Simulation summary

a shorted capacitor of polar (Pca21) Hf0.5Zr0.5O2 (001) between W(110) electrodes, 8 cation planes thick, ordered alloy, bcc W strained to fit the film, abrupt single-domain model, polarization counted from cubic fluorite, with 1/2 O removed and 1/2 F added for each outermost cation at its top interface, polarized toward the top interface, at the interface that the polarization points away from | r2SCAN+rVV10 (remark: not checked against measurements) | film–electrode spacing, measured from the outermost cations to the first electrode plane 2.80 Å | rumpling of the electrode's first atomic plane 0.22 Å | areal Bader charge density of the nearer half of the electrode 3.23 e/nm² | mean Bader charge on the outermost oxygen atoms of the film -1.26 e | height of the film's outermost O atom relative to its last cation plane 1.49 Å
ferroelectric Pca2_1 Hf0.5Zr0.5O2(111) film sandwiched between Ru(0001) electrodes under short-circuit conditions, 6 cation planes thick, ordered alloy, at -1% biaxial strain, hcp Ru strained to fit the film, abrupt single-domain model, polarization counted from cubic fluorite, at the interface that the polarization points away from | r2SCAN+rVV10 (remark: not checked against measurements) | film–electrode spacing, measured from the outermost cations to the first electrode plane 2.93 Å | rumpling of the electrode's first atomic plane 0.15 Å | areal Bader charge density of the nearer half of the electrode 1.44 e/nm² | mean Bader charge on the outermost oxygen atoms of the film -1.25 e | height of the film's outermost O atom relative to its last cation plane 1.00 Å
ferroelectric Pca2_1 Hf0.5Zr0.5O2(001) film sandwiched between Mo(110) electrodes under short-circuit conditions, 8 cation planes thick, ordered alloy, bcc Mo strained to fit the film, abrupt single-domain model, polarization counted from cubic fluorite, with 1/2 O added and 1/2 H added for each outermost cation at its top interface, polarized toward the top interface, at the interface that the polarization points away from | r2SCAN+rVV10 (remark: not checked against measurements) | film–electrode spacing, measured from the outermost cations to the first electrode plane 2.79 Å | rumpling of the electrode's first atomic plane 0.27 Å | areal Bader charge density of the nearer half of the electrode 3.04 e/nm² | mean Bader charge on the outermost oxygen atoms of the film -1.24 e | height of the film's outermost O atom relative to its last cation plane 1.48 Å
tetragonal PbTiO3(001) film (space group P4mm) between two short-circuited RuO2-terminated SrRuO3(001) electrodes, 17 cation planes thick, ending in PbO, cubic perovskite SrRuO3 strained to fit the film, abrupt single-domain model, with Ba in place of all the outermost cations at its top interface, polarized away from the top interface, at the interface that the polarization points away from | r2SCAN+rVV10 (remark: not checked against measurements) | film–electrode spacing, measured from the outermost cations to the first electrode plane 2.26 Å | rumpling of the electrode's first atomic plane 0.11 Å | areal Bader charge density of the nearer half of the electrode -0.47 e/nm² | mean Bader charge on the outermost oxygen atoms of the film -1.12 e | height of the film's outermost O atom relative to its last cation plane 0.24 Å
short-circuited Pt(111)/wurtzite Al0.67Sc0.33N(0001)/Pt(111) capacitor, 8 cation planes thick, ordered alloy with zigzag chains of the rarer cation, fcc Pt strained to fit the film, abrupt single-domain model, with 1/3 N removed for each outermost cation at its top interface, polarized away from the top interface, at the interface that the polarization points away from | r2SCAN+rVV10 (remark: not checked against measurements) | film–electrode spacing, measured from the outermost cations to the first electrode plane 2.28 Å | rumpling of the electrode's first atomic plane 0.83 Å | areal Bader charge density of the nearer half of the electrode -4.89 e/nm² | mean Bader charge on the outermost nitrogen atoms of the film -1.85 e | height of the film's outermost N atom relative to its last cation plane 0.37 Å
short-circuited Al(111)/wurtzite Al0.67Sc0.33N(0001)/Al(111) capacitor, 8 cation planes thick, ordered alloy with zigzag chains of the rarer cation, fcc Al strained to fit the film, abrupt single-domain model, with 1/3 N removed for each outermost cation at its top interface, polarized toward the top interface, at the interface that the polarization points toward | r2SCAN+rVV10 (remark: not checked against measurements; an electrode reconstructed) | film–electrode spacing, measured from the outermost cations to the first electrode plane 2.54 Å | rumpling of the electrode's first atomic plane 0.28 Å | areal Bader charge density of the nearer half of the electrode -2.70 e/nm² | mean Bader charge on the outermost nitrogen atoms of the film -2.30 e | height of the film's outermost N atom relative to its last cation plane -0.65 Å